With r2SCAN+rVV10, we obtain for LiIn₂SbO₆ (Pmn2₁) a total magnetic moment per atom of 0.00 μB per atom.
Calculations on the lithium rhodium arsenide LiRh₂As (Fm3̄m) with r²SCAN yield a crystallographic density D_x of 9.41 g/cc, an E_compound − E_competing phases of -36 meV/atom, an E_coh of 4.40 eV per atom and a total DOS at the Fermi energy of 0.35 per eV per atom.
With r²SCAN, we obtain for the Ca-Sn compound CaSn (Cmcm) a smallest principal value of ħω_p of 2.29 eV, a solar-weighted absorptance of a planar surface of 59 %, a LSPR quality factor −ε′/ε″ (λ = 555 nm) of 0.00, a R(555 nm) of 47 %, a visible light transmittance of a film 10 nm thick of 23 % and a reflectance difference between polarizations at 555 nm of 24 points.
With r2SCAN+rVV10, we obtain for the potassium lithium aluminum fluoride KLi₂AlF₆ (Imm2) a cell volume per atom of 12.3 Å³/atom.
Calculations on Ca2ThSn2As4 (P-3m1) with HSE06 yield a theoretical VBM–CBM gap of 0.00 eV.
In experiments on CsF (Fm-3m), the electronic permittivity is 2.16. With r²SCAN, we obtain for B1 cesium fluoride an electronic contribution to the dielectric constant from r2SCAN of 2.31.
Calculations on the strontium palladium silicide SrPd₂Si₂ (P4/nmm) (wavelength: 633, thickness: 10) with PBEsol yield a b* of 15, a C* (CIE L*C*h) of 15, a solar-weighted absorptance of a planar surface of 32 %, a visible light transmittance of a film 10 nm thick of 45 %, a spectral width of the hyperbolic region of 0.00 eV and a reflectance difference between polarizations at 633 nm of 2 points.
With PBEsol, we obtain for CaYTe2 (P4/mmm) a line resistivity at 8 nm linewidth and 300 K (square cross-section) of 37.0 μΩ-cm.